Formula & Case & Method & Remark & Shortest Cl(adsorbate)-Rh(surface) bond length [Å] & Shortest P(adsorbate)-Rh(surface) bond length [Å] & Largest-magnitude change in P-Cl bond length on adsorption (signed) [Å] \\
\hline
PCl$_{3}$ adsorption complex on clean Rh(111) & coverage 1.01 per nm², intact & r²SCAN+rVV10 & at best metastable, as a reacted form is lower in r2SCAN+rVV10 & 2.49 & 2.10 & 0.109 \\